First-principles data

crystal & space group & method & magnetic moment per atom [μ_B/atom] \\
\hline
Zr3Ta2Zn3C & P63/mcm & GGA-PBEsol & 0.0 \\
LiNiVO4 & P2/c & r²SCAN+U & 0.0 \\